First-principles data

1. vesignieite (BaCu3V2O8(OH)2) (space group C2/m): r2SCAN nearest neighbours (O–H) 1.01 Å, nearest neighbours (V–O) 1.68 Å, nearest neighbours (Cu–O) 1.88 Å, nearest neighbours (Ba–O) 2.71 Å
2. SrCo2P2N (space group I4/mmm): r2SCAN quadrupole coupling size (N) 2.59 MHz, highest NQR line (N) 1.94 MHz
3. InAlO3 (space group R-3): r2SCAN mean electron mass 0.31 electron masses
4. CsNa(NO3)2 (space group C2/c): r2SCAN mean Bader charge (Cs) 0.92 e, mean Bader charge (Na) 0.91 e, mean Bader charge (N) 0.89 e, mean Bader charge (O) -0.60 e
5. LaRuSb2 (space group P4/nmm), antimony-121 Mössbauer spectra: r²SCAN+rVV10 mean isomer shift against InSb 0.26 mm/s
6. Nb12ZnSn3 (space group Pmmm): r2SCAN absorption of a small sphere in water (400 to 700 nm) 12 μm²/μm³, absorption of a small sphere in water (700 to 1350 nm) 4.3 μm²/μm³
7. Mn2Co2NiRhGa2 (space group P-4m2): r2SCAN colour CIELAB (L*) 77, colour CIELAB (a*) -1, colour CIELAB (b*) 5, colour CIELAB (C*) 5
8. YPd8Pt4 (space group I4/mmm): r2SCAN wavelength (dip in reflectance) 410 nm, reflectance (dip in reflectance) 57 %
9. La2Mg4RhIr (space group Amm2): r2SCAN states at the Fermi level per eV per atom of its element (La 5d) 1.07, states at the Fermi level per eV per atom of its element (La 4f) 0.12, states at the Fermi level per eV per atom of its element (Rh 4d) 0.41, states at the Fermi level per eV per atom of its element (Ir 5d) 0.45
10. AcAuGa6 (space group P4/mmm): r2SCAN mean interband ε2 from 800 to 2500 nm 52
11. Heusler Cu2ZrAl (space group Fm-3m): r2SCAN plasma frequency 5.53 eV, rms Fermi velocity 7.64 ×10⁵ m/s, resistivity times mean free path 12.3 ×10⁻¹⁶ Ω m²
12. NbCuSi (space group P4/nmm): r2SCAN plasma frequency 2.45 eV, rms Fermi velocity 4.73 ×10⁵ m/s, resistivity times mean free path 41.7 ×10⁻¹⁶ Ω m², lowest plasma frequency 2.43 eV, highest plasma frequency 2.46 eV, resistivity times mean free path along best axis 41.0 ×10⁻¹⁶ Ω m²